DFT results

| Compound | Symmetry | Case | Theory | Remark | Result |
|---|---|---|---|---|---|
| MnPtCo3Ni3 | Amm2 | - | PBEsol+DMFT | - | largest lasting moment of a d shell in the paramagnet 3.300 μB; largest instantaneous moment of a d shell 3.521 μB |
| CaOsFeO6 | P-31m | on the lattice of BaOsFeO6 | PBEsol+DMFT | - | largest lasting moment of a d shell in the paramagnet 3.033 μB; largest instantaneous moment of a d shell 3.266 μB |
| YCoSi2 | Cmcm | - | PBEsol+DMFT | - | largest lasting moment of a d shell in the paramagnet 0.075 μB; largest instantaneous moment of a d shell 1.323 μB; mass enhancement of the quasiparticles 1.144 |
| ZrNbCN | Pmma, no. 51 | (001) biaxial strain, ε = +0.5% | PBEsol+DMFT | - | largest lasting moment of a d shell in the paramagnet 0.079 μB; largest instantaneous moment of a d shell 1.646 μB; mass enhancement of the quasiparticles 1.041 |
| Mn2CoN | P-6m2, no. 187 | - | PBEsol+DMFT | - | largest lasting moment of a d shell in the paramagnet 0.796 μB; largest instantaneous moment of a d shell 2.172 μB; mass enhancement of the quasiparticles 1.980 |
| chromous sulfide | P6_3/mmc, no. 194 | (0001) biaxial strain, ε = +1.2% | PBEsol+DMFT | - | largest lasting moment of a d shell in the paramagnet 2.947 μB; largest instantaneous moment of a d shell 3.289 μB |
| PdInF6 | P21/c | - | PBEsol+DMFT | - | largest lasting moment of a d shell in the paramagnet 0.594 μB; largest instantaneous moment of a d shell 1.218 μB; mass enhancement of the quasiparticles 2.212 |
| C18H12CuS12 | P-1, no. 2 | (010) biaxial strain, ε = -0.75% | PBEsol+DMFT | - | largest lasting moment of a d shell in the paramagnet 0.119 μB; largest instantaneous moment of a d shell 0.454 μB; mass enhancement of the quasiparticles 1.063 |
| Nb3Pt5 | P4/mmm, no. 123 | - | PBEsol+DMFT | - | largest lasting moment of a d shell in the paramagnet 0.147 μB; largest instantaneous moment of a d shell 1.720 μB; mass enhancement of the quasiparticles 1.064 |
| Ru3Ir2Co2 | R-3m, no. 166 | - | PBEsol+DMFT | - | largest lasting moment of a d shell in the paramagnet 0.572 μB; largest instantaneous moment of a d shell 1.594 μB; mass enhancement of the quasiparticles 1.525 |
| Y4PdAu2Zn | R-3m, no. 166 | -1% strain applied along the [11-20] axis | PBEsol+DMFT | - | largest lasting moment of a d shell in the paramagnet 0.006 μB; largest instantaneous moment of a d shell 0.729 μB; mass enhancement of the quasiparticles 1.001 |
| CrNi2Al | Pm-3m | - | PBEsol+DMFT | not the ground state | largest lasting moment of a d shell in the paramagnet 3.872 μB; largest instantaneous moment of a d shell 4.043 μB |